At the r2SCAN+U level, rhombohedral Co1 Gd1 O6 Sr3 (R-3c, No. 167) shows a net magnetization of 0.64 μ_B/atom.
According to r²SCAN, monoclinic Gd1 Ir2 U1 (P21/m, No. 11) has a net magnetization of 2.25 μ_B/atom.
According to r2SCAN+rVV10, trigonal Br6 K2 Np1 (P-31m, No. 162) has a net magnetization of 0.33 μ_B/atom.
At the r2SCAN+U level, orthorhombic Cr3 Cs1 O8 (Pnma, No. 62) shows a net magnetization of 0.00 μ_B/atom.
At the r²SCAN level, orthorhombic Al1 Fe2 (Pnma, No. 62) shows a net magnetization of 1.63 μ_B/atom.
At the r²SCAN level, orthorhombic Ba6 Pd2 Rh1 (Pnnm, No. 58) shows a net magnetization of 0.04 μ_B/atom.
At the r²SCAN level, SrMnAsF (P4/nmm) shows a net magnetization of 0.00 μ_B/atom.
According to r²SCAN, NbCo4Rh (F-43m) has a net magnetization of 1.21 μ_B/atom.